| Formula | Space group | Case | Method | DFT-LDA atomic volume [Å³ per atom] | LDA-calculated formation enthalpy ΔHf at 0 K [eV per atom] |
|---|---|---|---|---|---|
| Na3Pt | P6_3/mmc, No. 194 | compare: elements | LDA | 22.04 | -0.002 |